## Ir (space group Fm-3m), (3 3 -1) surface, unreconstructed, vicinal to (110)
RPBE on rescaled PBEsol geometries results
remark: not checked against measurements
E_vac − E_F: 4.90 eV